* beta-silicon nitride, Zr_Si center, most stable configuration of each charge state: r2SCAN meta-GGA (remark: the supercell may bias an open shell's anisotropy; not checked against measurements) slope of the formation energy with tensile biaxial strain in the (001) plane (charge -1, Fermi level at the valence band top) -289 meV/%, slope of the formation energy with tensile strain under uniaxial stress along [100] (charge -1, Fermi level at the valence band top, minimum over orientations) -168 meV/%, slope of the formation energy with tensile strain under uniaxial stress along [100] (charge -1, Fermi level at the valence band top, maximum over orientations) -34 meV/%
* InGaZnO4 (IGZO) in P2/m, monoclinic, (V_Ga + W_In) complex, chemically ordered cations, lowest-energy relaxed structure in each charge state: HSEsol (remark: the supercell may bias an open shell's anisotropy; not checked against measurements) slope of the formation energy with tensile biaxial strain in the (001) plane (charge +2, Fermi level at the valence band top) 99 meV/%, slope of the formation energy with tensile strain under uniaxial stress along [100] (charge +2, Fermi level at the valence band top) 25 meV/%
* α-Al2O3 in R-3c, F on O's site next to N on O's site, in its lowest form at each charge: DD-r2SCAN (remark: the supercell may bias an open shell's anisotropy; not checked against measurements) slope of the formation energy with tensile biaxial strain in the (001) plane (charge +1, Fermi level at the valence band top) -21 meV/%, slope of the formation energy with tensile strain under uniaxial stress along [100] (charge +1, Fermi level at the valence band top, minimum over orientations) -57 meV/%, slope of the formation energy with tensile strain under uniaxial stress along [100] (charge +1, Fermi level at the valence band top, maximum over orientations) 21 meV/%
* m-hafnium oxide, (N_i + F_O) complex, most stable configuration of each charge state: HSE06 hybrid DFT (remark: the pair may not be bound; the supercell may bias an open shell's anisotropy; not checked against measurements) slope of the formation energy with tensile biaxial strain in the (001) plane (charge +3, Fermi level at the valence band top) -76 meV/%, slope of the formation energy with tensile strain under uniaxial stress along [100] (charge +3, Fermi level at the valence band top) 28 meV/%